Calculations on the (110) surface of VW3Cr4 in P4/mmm (6.3 Å film) with DFT-HSE06 (remark: doubtful: it includes the strain energy of another functional's geometry) yield a surface energy γ of 3.86 J/m².
Calculations on the (11-20) facet of AuNb<sub>4</sub>SiC<sub>2</sub> in P-6m2, no. 187 (7.9 Å film) with DFT-PBEsol yield a surface energy γ of 2.61 J/m².
With DFT-PBEsol, we obtain for the (10-10) facet of intermetallic VCo<sub>3</sub>Ni<sub>3</sub> in P6<sub>3</sub>/m, no. 176 (11.4 Å film) a surface energy γ of 3.13 J/m².
Calculations on the (10-10) facet of intermetallic Mg<sub>3</sub>Y<sub>3</sub>RhPd<sub>2</sub> in P-62m, no. 189 (12.6 Å film) with DFT-HSE06 (remark: doubtful: it includes the strain energy of another functional's geometry) yield a surface energy γ of 1.12 J/m².
Calculations on the (110) surface of BaAg2SiSe2Te2 in Fmm2 (7.3 Å film) with DFT-HSE06 yield a surface energy γ of 0.18 J/m².
Calculations on the (010) facet of Zr<sub>3</sub>C<sub>2</sub>O in C2/m, no. 12 (9.8 Å film) with DFT-r2SCAN yield a surface energy γ of 2.40 J/m².
Calculations on the (110) facet of potassium tantalate in C2/c, no. 15 (7.8 Å film) with DFT-HSE06 yield a surface energy γ of 0.46 J/m².
With r2SCAN+rVV10, we obtain for the (110) facet of lithium zinc germanate in Pmn2<sub>1</sub>, no. 31 (8.2 Å film) a surface energy γ of 0.97 J/m².